Computed values

r2SCAN+rVV10 with HSE06 band edges run on P4/nmm BiOCl(001) on Pm-3m SrZrO3(100) finished: valence-band edge of the film above that of the substrate = -2.31 eV, conduction-band edge of the film above that of the substrate = -3.80 eV